Simulation summary

Calculations on Fe2NiPd in P4/mmm, #123 with r2SCAN yield a net moment of 1.76 μB/atom.